Calculated properties

| Crystal | Space group | Functional | Result |
|---|---|---|---|
| Ta5VMn4 | P4/mmm | r2SCAN | field gradient Vzz (V) 2.00 ×10²¹ V/m²; field gradient's asymmetry (V) 0.00; quadrupole coupling size (V) 2.52 MHz; highest NQR line (V) 0.540 MHz |
| CaPdGa4 | Cmcm, No. 63 | r2SCAN | field gradient Vzz (Ca) 1.86 ×10²¹ V/m²; field gradient's asymmetry (Ca) 0.09; quadrupole coupling size (Ca) 1.84 MHz; highest NQR line (Ca) 0.393 MHz; field gradient Vzz (Pd) 2.25 ×10²¹ V/m²; field gradient's asymmetry (Pd) 0.74 |
| TiTa5Ir2 | P-4m2, No. 115 | r2SCAN | field gradient Vzz (Ti) 1.33 ×10²¹ V/m²; field gradient's asymmetry (Ti) 0.00; quadrupole coupling size (Ti) 7.92 MHz; highest NQR line (Ti) 1.70 MHz |
| AgTaTeO6 | P-31c, No. 163 | r2SCAN | field gradient Vzz (Ag) -0.061 ×10²¹ V/m²; field gradient's asymmetry (Ag) 0.00; field gradient Vzz (Ta) 17.6 ×10²¹ V/m²; field gradient's asymmetry (Ta) 0.00; quadrupole coupling size (Ta) 1348 MHz; highest NQR line (Ta) 289 MHz |